Ni(VO)2(PO4)2 [P21/c]
functional: r²SCAN+U
electric field gradient Vzz at Ni: -1.35 ×10²¹ V/m²
asymmetry parameter η of the Ni EFG tensor: 0.23
magnitude of CQ(Ni): 5.29 MHz
highest Ni NQR frequency: 2.67 MHz
electric field gradient Vzz at V: 7.20 ×10²¹ V/m²
asymmetry parameter η of the V EFG tensor: 0.23

K3Tl2InO6 [C2/m]
functional: r²SCAN shifted to the HSE06 gap
refractive index at 589 nm normal to the ab plane: 2.02
refractive index n along [010] at λ = 589 nm: 2.17
na(589 nm): 2.17

YbCaI4 [P2/m]
functional: r²SCAN+rVV10 shifted to the HSE06 gap
refractive index at 589 nm normal to the ab plane: 1.90
refractive index n along [010] at λ = 589 nm: 1.98
na(589 nm): 1.98

Sn3GaCa4 [Pmm2]
functional: DFT (r2SCAN)
incompressibility: 42 GPa

Ba2AgAu3Al4 [P-4m2]
functional: DFT (r2SCAN)
shear modulus G: 21.2 GPa
Young's modulus E: 57.6 GPa
Poisson's ratio (μ): 0.36
calculated density: 7.87 g/cc
inverse volume compressibility: 69.5 GPa
AU: 1.3

AlAg3Ca [P63/mmc]
functional: DFT (r2SCAN)
heat of formation: -0.17 eV/atom

Zr2HfSe6 [P-3m1]
functional: r²SCAN+rVV10 shifted to the HSE06 gap
refractive index n (λ → ∞): 3.17
high-frequency dielectric constant: 10.1
refractive index n (λ = 589 nm): 4.39
zero-frequency electronic birefringence Δn(0): 0.504
589 nm birefringence: 0.841
direct absorption onset at α = 1 μm⁻¹: 1.86 eV

La3ONS2 [C2/m]
functional: r²SCAN shifted to the HSE06 gap
refractive index n (λ → ∞): 2.32
high-frequency dielectric constant: 5.39
refractive index n (λ = 589 nm): 2.44
zero-frequency electronic birefringence Δn(0): 0.019
589 nm birefringence: 0.014
Abbe number: 15

BaPd2Sn2 [C2/m]
functional: DFT (r2SCAN)
unscreened free-carrier plasma energy ħω_p: 4.35 eV
minimum unscreened plasma energy over polarizations: 3.94 eV
lowest plasmon excitation energy: 11.09 eV
−ε1/ε2 at 633 nm: 0.44
fraction of incident sunlight absorbed by an opaque specimen: 43 %
visible transmittance T_vis at a film thickness of 10 nm: 41 %

Ni2GdP2 [I4/mmm]
functional: DFT (r2SCAN)
relative change in magnetic moment per unit volumetric strain, (dM/M)/(dV/V): 0.03
inverse volume compressibility: 152 GPa

Ca6Ag2NS [P21/c]
functional: r²SCAN+rVV10
nearest-neighbour Ca–N distance: 2.41 angstrom
nearest-neighbour Ca–S distance: 2.74 angstrom
nearest-neighbour Ca–Ag distance: 3.11 angstrom

orthorhombic perovskite VNaF3
functional: r²SCAN+U
electron occupation of the 3d subshell per vanadium atom: 3.4
occupied V 3d band centre relative to the VBM: -0.76 eV
electron occupation of the 2p subshell per fluorine atom: 5.7
occupied F 2p band centre relative to the VBM: -6.25 eV

Rb2Cu2SeS [Amm2]
functional: DFT (r2SCAN)
r2SCAN-calculated gap in the absence of spin-orbit effects: 1.76 eV

Pd14FeTa [P4/mmm]
functional: DFT (r2SCAN)
Ta magnetic moment: -0.08 μ_B
Fe magnetic moment: 3.58 μ_B

LiCl3 [P21/m]
functional: r²SCAN+rVV10 shifted to the HSE06 gap
589 nm refractive index for polarization 23° off the c-axis: 1.62
refractive index n along [010] at λ = 589 nm: 1.67
index of refraction at 589 nm along a principal axis tilted 39° from a: 2.10

Pd7Ag5 [Pmm2]
functional: DFT (r2SCAN)
electron occupation of the 4d subshell per palladium atom: 9.4
EF-referenced center of mass of the occupied Pd 4d partial DOS: -2.13 eV
electron occupation of the 4d subshell per silver atom: 9.9
EF-referenced center of mass of the occupied Ag 4d partial DOS: -4.33 eV